Calculated properties

[DFT (r2SCAN)] CaMn2Si4O12 (C2), neutral O vacancy (site 3 of 6), 38-atom cell: near-Fermi-level density of states (DOS, window half-width ≈ 0.4 eV) = 0.047 states/eV per atom, spin polarization near EF = 100 %, total spin magnetic moment of the cell = 16 μB, maximum site-projected spin moment = 3.764 μB
[DFT (r2SCAN)] NbW2MoSi8 (#65) (remark: doubtful: the average over energy may be far from the value at the Fermi level itself, and can even change the other way): near-Fermi-level density of states (DOS, window half-width ≈ 0.4 eV) = 0.223 states/eV per atom
[DFT (PBEsol)] GeSi2C2Sn (#119): near-Fermi-level density of states (DOS, window half-width ≈ 0.4 eV) = 0.165 states/eV per atom
[DFT (PBEsol)] Co3S4 (I41/amd), neutral Co vacancy (4-fold site), 28-atom cell: near-Fermi-level density of states (DOS, window half-width ≈ 0.4 eV) = 0.602 states/eV per atom
[DFT (LDA)] LaSbTe (#129), neutral La monovacancy (VLa), 24-atom cell (remark: doubtful): near-Fermi-level density of states (DOS, window half-width ≈ 0.4 eV) = 0.508 states/eV per atom
[DFT (LDA)] simple cubic germanium, neutral lattice vacancy (VGe), 32-atom cell: near-Fermi-level density of states (DOS, window half-width ≈ 0.4 eV) = 0.464 states/eV per atom
[DFT (LDA)] rock-salt AlAs (Fm-3m), neutral As vacancy, 54-atom cell: near-Fermi-level density of states (DOS, window half-width ≈ 0.4 eV) = 0.330 states/eV per atom
[DFT (PBEsol)] HfZr4N5 (#12), C substitutional on N (CN) (site 1 of 3), 1 in 15: near-Fermi-level density of states (DOS, window half-width ≈ 0.4 eV) = 0.312 states/eV per atom
[DFT (PBEsol)] TiTaAl6 (P4/mmm), neutral Ti vacancy, 32-atom cell: near-Fermi-level density of states (DOS, window half-width ≈ 0.4 eV) = 0.312 states/eV per atom
[DFT (LDA)] Ti2SiGe (#10), neutral Si-on-Ge antisite (SiGe), 24-atom cell: near-Fermi-level density of states (DOS, window half-width ≈ 0.4 eV) = 0.666 states/eV per atom
[DFT (PBE)] PtSeTe (#156), neutral Se-on-Te antisite (SeTe), 27-atom cell (remark: doubtful): near-Fermi-level density of states (DOS, window half-width ≈ 0.4 eV) = 0.320 states/eV per atom
[r²SCAN+rVV10] FeCo2PtNi4 (#115), neutral Pt monovacancy (VPt), 32-atom cell: near-Fermi-level density of states (DOS, window half-width ≈ 0.4 eV) = 0.800 states/eV per atom, spin polarization near EF = -64.24 %, total spin magnetic moment of the cell = 38.82 μB, maximum site-projected spin moment = 3.039 μB
[DFT (PBEsol)] PdNiSi (P-62m), Ge substituting for Si (next to 3 Ni and 6 Pd), 11.1% Ge: near-Fermi-level density of states (DOS, window half-width ≈ 0.4 eV) = 0.279 states/eV per atom
[DFT (r2SCAN)] Ca3Au3PSb2 (P-6): near-Fermi-level density of states (DOS, window half-width ≈ 0.4 eV) = 0.114 states/eV per atom
[RPBE] MoSiC2 (#156): near-Fermi-level density of states (DOS, window half-width ≈ 0.4 eV) = 0.430 states/eV per atom
[DFT (PBEsol)] ZrTa3C4 (Pm-3m), neutral C vacancy (next to 6 Ta), 32-atom cell: near-Fermi-level density of states (DOS, window half-width ≈ 0.4 eV) = 0.295 states/eV per atom